Simulation summary

- Ni [Fm-3m], (331) surface, unreconstructed, vicinal to (111): r²SCAN+rVV10 on rescaled PBEsol geometries (remark: not checked against measurements) work function 4.51 eV [experiment: Ni (Fm-3m): work function 5.04 eV]